Relaxed structures from a DFT study of these cases:
- RuO4 adsorbed on α-cristobalite SiO2(101) with 4.9 OCH3 per nm²
- the reaction C-H* + RuO4 → C-(RuO4·H)* on α-cristobalite SiO2(101) with 4.9 OCH3 per nm²
- the reaction OMe* + RuO4 → RuO4(OMe)* (bound by one of its O in the place of that OMe) on α-cristobalite SiO2(101) with 4.9 OCH3 per nm²
- the reaction RuO4 → RuO4* (with its Ru=O added across a bond of the surface's Si, which opens) on α-cristobalite SiO2(101) with 4.9 OCH3 per nm²

They can include metastable forms and reference structures, such as a clean host or a free molecule. Learned potentials proposed many of the starting structures, and made any amorphous part.

A slab (C8H32O68RuSi32), relaxed in r2SCAN+rVV10 with the first 40 atoms held:
141
Lattice="12.8567 0 0 -2.0524 12.6918 0 0 0 27.5" pbc="T T F"
H 7.08 2.814 6
H 3.353 5.987 6
H -0.375 9.16 6
H 8.755 12.333 6
H 1.73 0.184 6.474
H 10.859 3.357 6.474
H 7.132 6.53 6.474
H 3.405 9.703 6.474
O 5.86 1.102 7.332
O 2.133 4.275 7.332
O 11.262 7.448 7.332
O 7.535 10.621 7.332
Si 6.589 2.542 7.355
Si 2.862 5.715 7.355
Si -0.866 8.888 7.355
Si 8.264 12.061 7.355
Si 2.254 0.294 7.843
O 9.266 0.518 7.774
Si 11.383 3.467 7.843
O 5.539 3.691 7.774
Si 7.656 6.64 7.843
O 1.812 6.864 7.774
Si 3.929 9.813 7.843
O 10.942 10.037 7.774
O 0 2.816 7.898
O 9.129 5.989 7.898
O 5.402 9.162 7.898
O 1.675 12.335 7.898
Si 5.232 0.017 8.345
O 2.383 1.84 8.29
Si 1.505 3.19 8.345
O 11.512 5.013 8.29
Si 10.634 6.363 8.345
O 7.785 8.186 8.29
Si 6.907 9.536 8.345
O 4.058 11.358 8.29
O 7.806 2.577 8.414
O 4.078 5.75 8.414
O 0.351 8.923 8.414
O 9.48 12.096 8.414
Si 9.105 1.719 8.844
Si 5.372 4.891 8.842
Si 1.65 8.065 8.84
Si 10.779 11.237 8.847
O 10.406 2.677 8.866
O 6.68 5.843 8.867
O 2.953 9.021 8.866
O -0.775 12.192 8.865
O 5.265 0.626 9.843
O 1.544 3.834 9.827
O 10.669 6.976 9.845
O 6.936 10.189 9.82
O 8.922 1.124 10.332
O 5.138 4.291 10.319
O 1.455 7.459 10.32
O 10.589 10.636 10.334
Si 4.717 0.37 11.34
O 0.248 2.126 11.291
Si 1.004 3.553 11.321
O 5.677 8.462 11.305
Si 6.4 9.906 11.312
O 9.373 5.309 11.379
Si 10.155 6.722 11.355
O 1.893 11.644 11.366
Si 9.545 1.285 11.814
O 3.698 1.546 11.752
O 7.257 3.753 11.787
Si 5.793 4.434 11.786
O -0.037 4.704 11.757
O 3.574 6.956 11.843
Si 2.104 7.618 11.789
O 9.143 7.904 11.781
Si -1.646 10.806 11.818
O 5.356 11.052 11.751
O 11.02 0.639 11.897
O -0.186 10.121 11.904
O 9.654 2.839 12.249
O 5.959 5.985 12.21
O 2.239 9.172 12.207
O -1.48 12.363 12.21
Si 12.539 1.016 12.315
Si 8.732 4.168 12.31
Si 5.081 7.34 12.295
O 7.64 9.969 12.339
O 5.938 0.405 12.403
O 2.226 3.599 12.373
O 11.379 6.737 12.407
Si 1.326 10.497 12.35
O 8.567 0.504 12.833
Si 3.512 2.744 12.827
O 4.841 3.676 12.847
Si -0.16 5.901 12.84
O 1.138 6.864 12.832
Si 8.923 9.115 12.824
Si 5.197 12.257 12.823
O 10.207 10.093 12.863
O -0.218 1.625 13.808
O 8.658 4.737 13.826
O 5.142 7.953 13.792
O 1.354 11.012 13.885
O 3.228 2.207 14.322
O 8.5 8.569 14.296
O 4.96 11.73 14.332
H 11.343 3.761 14.43
O -0.225 5.397 14.368
H -0.182 8.425 14.544
H 4.332 0.494 14.731
H 6.115 10.047 14.743
H 1.015 0.27 14.794
H 7.11 3.696 14.752
H 8.725 2.964 14.926
C 8.176 3.911 14.883
H 2.037 9.293 14.86
C 0.141 0.9 14.979
C 11.593 4.661 14.997
H 5.825 6.399 14.993
H 4.056 6.646 15
C 5.028 7.147 14.961
O 10.737 8.296 14.953
C 2.007 10.379 14.984
H 6.923 11.608 15.032
C 4.193 1.51 15.104
H 5.157 2.026 15.096
H 10.699 5.279 15.104
H 3.028 10.753 15.071
C 5.973 11.071 15.096
H 12.164 0.278 15.318
C -0.799 8.372 15.447
H 0.389 1.626 15.753
H 8.313 4.45 15.819
H 5.127 7.802 15.827
H 1.449 10.621 15.889
H 11.953 4.364 15.983
H -0.513 7.485 16.014
H -0.641 9.274 16.041
H 3.822 1.47 16.129
Ru 9.165 8.271 16.077
H 5.647 11.055 16.136
O 8.167 6.922 16.241
O 8.438 9.69 16.636
O 10.31 7.997 17.297

A slab (C8H32O64Si32), relaxed in r2SCAN+rVV10 with the first 40 atoms held:
136
Lattice="12.8567 0 0 -2.0524 12.6918 0 0 0 27.5" pbc="T T F"
H 7.08 2.814 6
H 3.353 5.987 6
H -0.375 9.16 6
H 8.755 12.333 6
H 1.73 0.184 6.474
H 10.859 3.357 6.474
H 7.132 6.53 6.474
H 3.405 9.703 6.474
O 5.86 1.102 7.332
O 2.133 4.275 7.332
O 11.262 7.448 7.332
O 7.535 10.621 7.332
Si 6.589 2.542 7.355
Si 2.862 5.715 7.355
Si -0.866 8.888 7.355
Si 8.264 12.061 7.355
Si 2.254 0.294 7.843
O 9.266 0.518 7.774
Si 11.383 3.467 7.843
O 5.539 3.691 7.774
Si 7.656 6.64 7.843
O 1.812 6.864 7.774
Si 3.929 9.813 7.843
O 10.942 10.037 7.774
O 0 2.816 7.898
O 9.129 5.989 7.898
O 5.402 9.162 7.898
O 1.675 12.335 7.898
Si 5.232 0.017 8.345
O 2.383 1.84 8.29
Si 1.505 3.19 8.345
O 11.512 5.013 8.29
Si 10.634 6.363 8.345
O 7.785 8.186 8.29
Si 6.907 9.536 8.345
O 4.058 11.358 8.29
O 7.806 2.577 8.414
O 4.078 5.75 8.414
O 0.351 8.923 8.414
O 9.48 12.096 8.414
Si 9.105 1.718 8.848
Si 5.374 4.892 8.842
Si 1.649 8.065 8.839
Si 10.778 11.236 8.843
O 10.407 2.676 8.866
O 6.68 5.844 8.867
O 2.953 9.019 8.866
O -0.776 12.193 8.865
O 5.274 0.658 9.828
O 1.524 3.822 9.836
O 10.675 6.992 9.836
O 6.941 10.17 9.831
O 8.925 1.126 10.339
O 5.151 4.293 10.323
O 1.444 7.457 10.317
O 10.585 10.613 10.317
Si 4.719 0.381 11.316
O 0.23 2.13 11.336
Si 0.993 3.554 11.338
O 9.412 5.278 11.33
Si 10.15 6.718 11.337
O 5.688 8.451 11.335
Si 6.413 9.893 11.33
O 1.905 11.65 11.294
O 3.686 1.54 11.742
Si 9.537 1.271 11.829
O 7.265 3.771 11.817
Si 5.793 4.434 11.797
O -0.035 4.714 11.787
O 3.559 6.943 11.828
Si 2.096 7.626 11.783
O 9.107 7.87 11.771
Si -1.627 10.771 11.79
O 5.366 11.04 11.76
O 11.013 0.626 11.919
O -0.157 10.108 11.857
O 5.939 5.981 12.24
O 2.264 9.184 12.177
O -1.484 12.332 12.175
Si 12.54 0.982 12.328
O 9.648 2.825 12.271
Si 8.757 4.174 12.297
Si 5.056 7.334 12.305
Si 1.351 10.511 12.29
O 5.938 0.41 12.376
O 2.225 3.597 12.38
O 11.366 6.758 12.399
O 7.644 9.949 12.374
O 8.554 0.49 12.844
Si 3.508 2.733 12.825
O 4.842 3.658 12.846
O 1.122 6.9 12.837
Si 8.93 9.088 12.826
O 10.26 10.016 12.836
Si 5.178 12.248 12.824
Si -0.17 5.931 12.851
O -0.193 1.523 13.847
O 8.736 4.813 13.789
O 5.067 7.942 13.807
O 1.423 11.091 13.801
H 11.367 3.768 14.147
O 3.232 2.19 14.319
O 8.647 8.585 14.334
O 4.887 11.725 14.325
O -0.262 5.447 14.384
H 1.143 0.191 14.725
H 4.386 0.502 14.708
H 7.089 3.924 14.702
H 5.988 10.001 14.714
H 9.693 6.846 14.767
C 8.144 4.145 14.894
C 11.761 4.43 14.919
H 3.615 6.903 14.88
C 4.675 7.169 14.935
H 2.747 9.917 14.885
C 1.719 10.282 14.937
C 0.227 0.738 14.958
H 5.27 6.253 15.006
H 10.597 8.355 15.043
H 1.034 9.431 15.007
C 4.206 1.504 15.101
H 5.152 2.054 15.122
H 8.668 3.209 15.115
C 9.614 7.88 15.108
C 5.858 11.015 15.096
H 6.822 11.53 15.083
H 12.301 0.031 15.249
H 10.929 4.887 15.459
H -0.499 3.832 15.609
H 0.425 1.418 15.786
H 8.212 4.805 15.76
H 4.846 7.772 15.827
H 1.604 10.905 15.824
H 3.818 1.43 16.118
H 9.282 7.896 16.147
H 5.493 10.972 16.123

A slab (C8H32O68RuSi32), relaxed in r2SCAN+rVV10 with the first 40 atoms held:
141
Lattice="12.8567 0 0 -2.0524 12.6918 0 0 0 27.5" pbc="T T F"
H 7.08 2.814 6
H 3.353 5.987 6
H -0.375 9.16 6
H 8.755 12.333 6
H 1.73 0.184 6.474
H 10.859 3.357 6.474
H 7.132 6.53 6.474
H 3.405 9.703 6.474
O 5.86 1.102 7.332
O 2.133 4.275 7.332
O 11.262 7.448 7.332
O 7.535 10.621 7.332
Si 6.589 2.542 7.355
Si 2.862 5.715 7.355
Si -0.866 8.888 7.355
Si 8.264 12.061 7.355
Si 2.254 0.294 7.843
O 9.266 0.518 7.774
Si 11.383 3.467 7.843
O 5.539 3.691 7.774
Si 7.656 6.64 7.843
O 1.812 6.864 7.774
Si 3.929 9.813 7.843
O 10.942 10.037 7.774
O 0 2.816 7.898
O 9.129 5.989 7.898
O 5.402 9.162 7.898
O 1.675 12.335 7.898
Si 5.232 0.017 8.345
O 2.383 1.84 8.29
Si 1.505 3.19 8.345
O 11.512 5.013 8.29
Si 10.634 6.363 8.345
O 7.785 8.186 8.29
Si 6.907 9.536 8.345
O 4.058 11.358 8.29
O 7.806 2.577 8.414
O 4.078 5.75 8.414
O 0.351 8.923 8.414
O 9.48 12.096 8.414
Si 9.106 1.718 8.847
Si 5.377 4.893 8.842
Si 1.647 8.065 8.841
Si 10.779 11.237 8.845
O 10.406 2.677 8.865
O 6.681 5.846 8.867
O 2.954 9.016 8.867
O -0.775 12.193 8.865
O 5.263 0.65 9.832
O 1.536 3.822 9.833
O 10.666 7 9.831
O 6.935 10.162 9.836
O 8.92 1.125 10.334
O 5.178 4.298 10.329
O 1.426 7.461 10.32
O 10.583 10.631 10.326
Si 4.698 0.366 11.317
O 0.208 2.118 11.293
Si 0.972 3.541 11.32
O 9.405 5.267 11.309
Si 10.12 6.721 11.32
O 5.657 8.442 11.321
Si 6.387 9.885 11.328
O 1.887 11.631 11.288
O 3.665 1.53 11.738
O -0.053 4.714 11.742
O 9.07 7.865 11.747
Si 9.523 1.261 11.831
Si 5.773 4.447 11.819
O 3.524 6.937 11.843
Si 2.058 7.612 11.797
Si -1.655 10.786 11.812
O 5.337 11.03 11.755
O 10.995 0.613 11.923
O 7.255 3.808 11.913
O -0.187 10.119 11.892
O 2.213 9.163 12.219
O -1.516 12.341 12.223
Si 12.515 1.003 12.327
O 9.648 2.82 12.255
Si 8.777 4.17 12.302
O 5.905 5.993 12.273
Si 5.019 7.347 12.31
Si 1.327 10.514 12.309
O 5.907 0.394 12.385
O 2.185 3.572 12.388
O 11.332 6.769 12.386
O 7.603 9.921 12.39
O 8.522 0.484 12.821
Si 3.482 2.719 12.824
O 4.801 3.666 12.838
Si -0.23 5.91 12.82
O 1.092 6.849 12.841
Si 8.903 9.07 12.823
O 10.221 10.011 12.832
Si 5.154 12.237 12.825
O -0.208 1.627 13.81
O 8.865 4.824 13.81
O 5.021 7.979 13.801
O 1.423 11.124 13.805
O 3.223 2.187 14.324
O -0.515 5.381 14.319
O 8.646 8.53 14.323
O 4.878 11.71 14.325
H 6.917 4.777 14.495
H 4.424 0.544 14.76
H 0.661 3.721 14.759
C 7.937 4.546 14.827
H 9.975 6.998 14.8
H 3.349 7.278 14.82
H 5.941 9.974 14.757
C 4.44 7.31 14.912
H 2.752 10.013 14.943
H 1.125 0.529 14.955
C 0.087 0.867 14.98
H 4.815 6.285 15.002
H 1.051 9.473 15.03
C 1.711 10.344 14.962
H 6.833 11.493 15.028
H 12.274 0.008 15.073
C 4.234 1.558 15.116
H 5.168 2.128 15.088
H 10.322 4.292 15.128
C 0.494 4.74 15.111
H 1.432 5.299 15.063
C 5.857 11.007 15.098
O 7.906 3.185 15.17
C 9.673 7.988 15.15
H 10.55 8.64 15.162
O 9.88 1.028 15.372
H 8.199 5.173 15.684
H -0.062 1.521 15.84
H 4.705 7.863 15.813
H 1.553 10.976 15.835
O 10.536 3.732 15.898
H 3.869 1.522 16.142
H 0.133 4.714 16.137
H 5.527 11.025 16.137
Ru 9.285 2.369 16.181
H 9.275 7.91 16.162
O 8.779 2.449 17.778

A slab (C8H32O64Si32), relaxed in r2SCAN+rVV10 with the first 40 atoms held:
136
Lattice="12.8567 0 0 -2.0524 12.6918 0 0 0 27.5" pbc="T T F"
H 7.08 2.814 6
H 3.353 5.987 6
H -0.375 9.16 6
H 8.755 12.333 6
H 1.73 0.184 6.474
H 10.859 3.357 6.474
H 7.132 6.53 6.474
H 3.405 9.703 6.474
O 5.86 1.102 7.332
O 2.133 4.275 7.332
O 11.262 7.448 7.332
O 7.535 10.621 7.332
Si 6.589 2.542 7.355
Si 2.862 5.715 7.355
Si -0.866 8.888 7.355
Si 8.264 12.061 7.355
Si 2.254 0.294 7.843
O 9.266 0.518 7.774
Si 11.383 3.467 7.843
O 5.539 3.691 7.774
Si 7.656 6.64 7.843
O 1.812 6.864 7.774
Si 3.929 9.813 7.843
O 10.942 10.037 7.774
O 0 2.816 7.898
O 9.129 5.989 7.898
O 5.402 9.162 7.898
O 1.675 12.335 7.898
Si 5.232 0.017 8.345
O 2.383 1.84 8.29
Si 1.505 3.19 8.345
O 11.512 5.013 8.29
Si 10.634 6.363 8.345
O 7.785 8.186 8.29
Si 6.907 9.536 8.345
O 4.058 11.358 8.29
O 7.806 2.577 8.414
O 4.078 5.75 8.414
O 0.351 8.923 8.414
O 9.48 12.096 8.414
Si 9.106 1.72 8.847
Si 5.372 4.89 8.841
Si 1.652 8.065 8.844
Si 10.775 11.238 8.841
O 10.408 2.677 8.864
O 6.679 5.843 8.867
O 2.952 9.023 8.865
O -0.774 12.188 8.867
O 5.277 0.635 9.842
O 1.548 3.833 9.825
O 10.67 6.965 9.846
O 6.937 10.188 9.824
O 8.933 1.134 10.339
O 5.13 4.274 10.309
O 1.476 7.473 10.335
O 10.546 10.632 10.319
Si 4.741 0.372 11.342
O 0.257 2.138 11.316
Si 1.012 3.566 11.321
O 5.684 8.473 11.32
Si 6.414 9.913 11.324
O 1.915 11.644 11.339
O 9.41 5.287 11.427
Si 10.151 6.714 11.355
O 7.276 3.753 11.735
O -0.015 4.732 11.747
O 9.119 7.889 11.749
Si 9.554 1.296 11.825
O 3.713 1.538 11.769
Si 5.811 4.423 11.765
Si 2.111 7.635 11.813
O -0.201 10.099 11.809
Si -1.662 10.79 11.787
O 5.357 11.047 11.77
O 11.027 0.638 11.902
O 3.587 6.993 11.892
O 5.978 5.979 12.157
O 2.21 9.192 12.244
O -1.487 12.344 12.19
Si 12.547 1.007 12.314
O 9.681 2.845 12.267
Si 8.722 4.147 12.344
Si 5.116 7.333 12.303
Si 1.285 10.517 12.293
O 5.948 0.382 12.418
O 2.242 3.612 12.367
O 11.382 6.785 12.403
O 7.653 9.975 12.356
O 8.57 0.523 12.837
Si 3.529 2.755 12.822
O 4.86 3.678 12.837
Si -0.175 5.928 12.828
O 1.149 6.859 12.847
Si 8.926 9.087 12.807
Si 5.227 12.253 12.847
O 10.233 10.05 12.854
O -0.185 1.586 13.821
O 5.247 7.882 13.823
O 1.245 11.118 13.802
O 8.449 4.618 13.861
H 3.864 10.097 14.157
O 3.231 2.249 14.328
O -0.419 5.391 14.329
O 8.673 8.444 14.268
O 5.156 11.729 14.371
H 0.721 3.696 14.722
H -0.266 10.014 14.724
H 0.99 0.216 14.848
H 4.254 0.497 14.758
H 9.924 5.767 14.769
H 10.147 4.011 14.904
C 9.408 4.815 14.895
H 6.336 6.466 14.884
C 5.381 6.995 14.932
C 0.767 10.338 14.892
C 4.246 10.784 14.914
C 0.056 0.772 14.962
H 5.176 1.995 15.044
H 4.569 6.262 14.954
H 1.393 9.453 15.045
H 12.088 0.07 15.125
C 4.188 1.531 15.104
C 0.57 4.71 15.096
H 1.523 5.246 15.071
H 7.247 9.707 15.105
C 8.187 9.21 15.362
H 3.41 11.304 15.385
H 8.92 9.964 15.667
H 4.776 10.2 15.669
H 0.137 1.43 15.828
H 8.871 4.819 15.844
H 5.34 7.593 15.842
H 0.801 10.958 15.789
H 3.851 1.545 16.141
H 0.213 4.668 16.126
H 8.019 8.529 16.196

A slab (C8H32O68RuSi32), relaxed in r2SCAN+rVV10 with the first 40 atoms held:
141
Lattice="12.8567 0 0 -2.0524 12.6918 0 0 0 27.5" pbc="T T F"
H 7.08 2.814 6
H 3.353 5.987 6
H -0.375 9.16 6
H 8.755 12.333 6
H 1.73 0.184 6.474
H 10.859 3.357 6.474
H 7.132 6.53 6.474
H 3.405 9.703 6.474
O 5.86 1.102 7.332
O 2.133 4.275 7.332
O 11.262 7.448 7.332
O 7.535 10.621 7.332
Si 6.589 2.542 7.355
Si 2.862 5.715 7.355
Si -0.866 8.888 7.355
Si 8.264 12.061 7.355
Si 2.254 0.294 7.843
O 9.266 0.518 7.774
Si 11.383 3.467 7.843
O 5.539 3.691 7.774
Si 7.656 6.64 7.843
O 1.812 6.864 7.774
Si 3.929 9.813 7.843
O 10.942 10.037 7.774
O 0 2.816 7.898
O 9.129 5.989 7.898
O 5.402 9.162 7.898
O 1.675 12.335 7.898
Si 5.232 0.017 8.345
O 2.383 1.84 8.29
Si 1.505 3.19 8.345
O 11.512 5.013 8.29
Si 10.634 6.363 8.345
O 7.785 8.186 8.29
Si 6.907 9.536 8.345
O 4.058 11.358 8.29
O 7.806 2.577 8.414
O 4.078 5.75 8.414
O 0.351 8.923 8.414
O 9.48 12.096 8.414
Si 9.106 1.717 8.848
Si 5.37 4.891 8.838
Si 1.65 8.06 8.845
Si 10.771 11.238 8.84
O 10.406 2.676 8.859
O 6.679 5.842 8.865
O 2.95 9.023 8.867
O -0.774 12.184 8.866
O 1.581 3.892 9.798
O 10.694 6.974 9.839
O 6.948 10.174 9.832
O 5.252 0.6 9.861
O 8.981 1.117 10.347
O 5.12 4.279 10.306
O 1.48 7.427 10.32
O 10.496 10.659 10.319
O 0.345 2.176 11.241
Si 1.05 3.626 11.292
Si 6.438 9.982 11.349
Si 4.679 0.378 11.357
Si 10.161 6.833 11.351
O 5.679 8.559 11.425
O 1.822 11.669 11.401
O 9.252 5.521 11.492
O 3.701 1.599 11.741
O 7.284 3.774 11.694
Si 5.82 4.451 11.75
O -0.026 4.744 11.721
O 9.235 8.106 11.679
O -0.258 10.069 11.748
O 5.47 11.204 11.747
Si 9.68 1.467 11.762
Si 2.094 7.621 11.803
Si -1.672 10.839 11.765
O 11.116 0.747 11.911
O 9.811 3.062 11.949
O 3.591 7.03 11.904
O 5.984 6.015 12.12
O -1.407 12.392 12.112
O 2.111 9.174 12.203
Si 12.664 1.068 12.271
Si 8.726 4.222 12.274
Si 5.115 7.361 12.337
Si 1.202 10.496 12.313
O 2.27 3.695 12.351
O 11.387 6.808 12.403
O 7.657 10.058 12.406
O 5.855 0.337 12.476
Si 3.538 2.807 12.809
O 4.885 3.709 12.839
Si -0.184 5.925 12.819
O 1.158 6.826 12.849
Si 8.961 9.204 12.818
O 8.663 0.843 12.892
O 10.219 10.223 12.908
Si 4.712 11.809 13.034
O 3.813 10.605 13.635
O 0.032 1.664 13.757
O 1.016 11.031 13.838
O 8.469 4.438 13.853
O 5.248 7.811 13.89
O 8.736 8.448 14.228
O 3.229 2.29 14.309
O -0.44 5.376 14.315
O 5.519 12.202 14.41
O 10.148 1.899 14.461
H 9.619 6.004 14.599
H 0.823 3.766 14.7
H 0.555 9.191 14.726
H -0.777 10.363 14.661
H 1.118 0.257 14.823
H 4.107 0.47 14.776
Ru 8.929 0.78 14.826
C 9.337 4.978 14.843
C 0.302 10.254 14.798
C 0.225 0.879 14.924
H 10.24 4.374 14.94
H 4.368 6.197 14.884
H 6.147 6.23 14.899
C 5.246 6.849 14.941
H 5.168 1.892 14.98
H 3.017 9.291 14.958
C 3.628 10.194 14.975
H 12.213 0.24 15.122
C 4.145 1.519 15.083
C 0.568 4.746 15.104
H 1.47 5.363 15.147
H 7.216 9.54 15.136
C 8.172 9.064 15.377
H 4.586 9.96 15.442
H 3.117 10.965 15.555
O 7.758 12.309 15.67
H 0.359 1.561 15.764
O 7.937 1.668 15.85
H 8.791 4.973 15.788
H 8.851 9.814 15.792
H 0.576 10.613 15.791
H 5.22 7.39 15.887
H 3.844 1.599 16.128
H 0.168 4.631 16.112
H 8.003 8.286 16.122
